Crystal; System; Method; Remark; High-frequency dielectric constant along a; ε∞ (E ∥ b); High-frequency relative permittivity parallel to the c axis
Si-substituted perovskite SrTiO₃ (1 Si on Ti sites per 8 formula units); fully relaxed, R3̄, pseudocubic setting, a ≤ b ≤ c; LDA; the same calculation in PBEsol on the r2SCAN+rVV10 structure missed its lab check; 6.05; 6.05; 6.05
rutile TiO2 with 4 interstitial H and 1 Ti vacancy in 8 formula units; lowest arrangement found, stress-free, space group P1, the ideal rutile cell's axes a ≤ b; PBEsol on r2SCAN+rVV10 geometries; this method missed its lab check; 6.13; 6.12; 6.98
Ruddlesden-Popper phase Sr₅Ti₄O₁₃; stress-free, space group Ccce, the ideal Ruddlesden-Popper cell's axes a ≤ b; PBEsol on r2SCAN+rVV10 geometries; this method missed its lab check; 5.88; 5.88; 5.67
perovskite SrTiO3 with 6 Hf for Ti in 8 formula units; one quasi-random cell, stress-free, space group P21, pseudocubic axes a ≤ b ≤ c; PBEsol; the same calculation in PBEsol on the r2SCAN+rVV10 structure missed its lab check; 4.78; 4.80; 4.65
a (001) superlattice of rutile TiO2 and SnO2; 5 and 1 cation planes in turn, stress-free, space group Cmcm, the ideal rutile cell's axes a ≤ b; LDA; "the same calculation in PBEsol on the r2SCAN+rVV10 structure missed its lab check; the rutile cell can't hold a distortion that may lower it"; 6.74; 6.74; 7.83
Sn-doped anatase TiO₂ (1 Sn replacing Ti per 8 f.u.); (001)-oriented film under 0% biaxial strain, space group P4̄2m, axes of the ideal anatase cell with a ≤ b; PBEsol; the same calculation in PBEsol on the r2SCAN+rVV10 structure missed its lab check; 6.38; 6.38; 5.94
Mg-substituted rutile TiO₂ (8-f.u. supercell, 1 Mg_Ti, 1 oxygen vacancy); minimum-energy configuration among those examined, no residual stress, sp. gr. Cm, rutile parent-cell axes (a ≤ b); PBEsol on r2SCAN+rVV10 geometries; this method missed its lab check; 6.05; 6.05; 6.85
Zr-substituted perovskite SrTiO₃ (1 Zr on Ti sites per 8 formula units); stress-free, space group R3, pseudocubic axes a ≤ b ≤ c; PBEsol; the same calculation in PBEsol on the r2SCAN+rVV10 structure missed its lab check; 5.76; 5.76; 5.76
a (001) superlattice of rutile TiO2 and SnO2; 2 and 2 cation planes in turn, stress-free, space group P-421m, the ideal rutile cell's axes a ≤ b; PBEsol on r2SCAN+rVV10 geometries; this method missed its lab check; 5.80; 5.80; 6.37
rutile TiO2 with 2 Al for Ti and 1 O vacancy in 8 formula units; lowest arrangement found, (001) film at -1% biaxial strain, space group Cm, the ideal rutile cell's axes a ≤ b; LDA; the same calculation in PBEsol on the r2SCAN+rVV10 structure missed its lab check; 5.71; 5.71; 6.56
perovskite SrSnO3; (001) film at +1% biaxial strain, space group Pnma, pseudocubic axes a ≤ b; PBEsol; the same calculation in PBEsol on the r2SCAN+rVV10 structure missed its lab check; 4.57; 4.57; 4.51
rutile phase of TiO₂; P1 film, (101) orientation, epitaxially clamped to MoO₂, axes of the rutile aristotype; PBEsol; the same calculation in PBEsol on the r2SCAN+rVV10 structure missed its lab check; 6.20; 6.45; 8.29
MgO in the rock-salt structure with Be occupying 4 of the 16 Mg sites in the cell; (111)-oriented film, -1% biaxial epitaxial strain, one SQS supercell, P1 symmetry, apc ≤ bpc ≤ cpc; PBEsol on r2SCAN+rVV10 geometries; "this method missed its lab check; for one orientation of the dopants"; 3.16; 3.17; 3.17
perovskite SrTiO3 with 1 Ba for Sr in 4 formula units; (001) film clamped to the lattice of SrRuO3, space group Pm, pseudocubic axes a ≤ b; LDA; "the same calculation in PBEsol on the r2SCAN+rVV10 structure missed its lab check; for one orientation of the dopants; its symmetry isn't settled"; 6.39; 6.39; 6.19
rutile-type TiO₂ with 1 substitutional Al on the Ti sublattice and 1 interstitial H per 8-formula-unit cell; lowest-energy config. found, film: (001), biaxial strain: 0%, SG P1, axes: ideal rutile with a ≤ b; PBEsol on r2SCAN+rVV10 geometries; this method missed its lab check; 6.41; 6.50; 7.49
Al-substituted rutile TiO₂ (8-f.u. supercell, 2 Al_Ti, 1 oxygen vacancy); lowest arrangement found, (100) film clamped to the lattice of RuO2, space group Cm, the ideal rutile cell's axes; LDA; "the same calculation in PBEsol on the r2SCAN+rVV10 structure missed its lab check; functionals give different space groups"; 5.73; 5.74; 6.42
rutile-phase TiO₂ containing 1 In in place of Ti and 1 Cl in place of O per 8 formula units; minimum-energy configuration among those examined, no residual stress, sp. gr. Cm, rutile parent-cell axes (a ≤ b); LDA; the same calculation in PBEsol on the r2SCAN+rVV10 structure missed its lab check; 6.49; 6.42; 7.34
La/Al co-doped SrTiO₃ perovskite (1 La replacing Sr and 1 Al replacing Ti per 4 f.u.); lowest-energy configuration found, (001) film under +2% biaxial strain, space group P1, pseudocubic axes with a ≤ b; PBEsol; "the same calculation in PBEsol on the r2SCAN+rVV10 structure missed its lab check; for one orientation of the dopants"; 5.56; 5.60; 5.67
perovskite CaTiO3 with 2 Y for Ca and 1 Ca vacancy in 8 formula units; lowest arrangement found, stress-free, space group Pm, pseudocubic axes a ≤ b ≤ c; PBEsol; the same calculation in PBEsol on the r2SCAN+rVV10 structure missed its lab check; 6.17; 5.96; 6.05
perovskite BaTiO₃ with 1 Ga_Ti and 1 Nb_Ti substitutions in 8 formula units; lowest-energy configuration found, zero stress, space group Cm, pseudocubic axes with a ≤ b ≤ c; PBEsol on r2SCAN+rVV10 geometries; this method missed its lab check; 5.87; 5.87; 5.71
(001)-oriented TiO₂/HfO₂ superlattice in the rutile structure; 1 and 3 cation planes in turn, stress-free, space group Cmmm, the ideal rutile cell's axes a ≤ b; r2SCAN+rVV10; "not checked against measurements; from finite fields, so perhaps 2-3% low"; 4.61; 4.61; 5.22
8-formula-unit perovskite CaTiO₃ cell containing 2 La in place of Ca and 1 vacant Ca site; lowest arrangement found, stress-free, space group Pmm2, pseudocubic axes a ≤ b ≤ c; LDA; the same calculation in PBEsol on the r2SCAN+rVV10 structure missed its lab check; 6.03; 6.29; 5.92
NaCl-type MgO; (111) film at 0% biaxial strain, space group Fm-3m, pseudocubic axes a ≤ b ≤ c; LDA; the same calculation in PBEsol on the r2SCAN+rVV10 structure missed its lab check; 3.11; 3.11; 3.11
Zn-substituted rutile TiO₂ (12-f.u. supercell, 1 Zn_Ti, 1 oxygen vacancy); lowest-energy configuration found, zero stress, space group Pm, axes of the ideal rutile cell with a ≤ b; PBEsol on r2SCAN+rVV10 geometries; this method missed its lab check; 6.64; 6.64; 7.72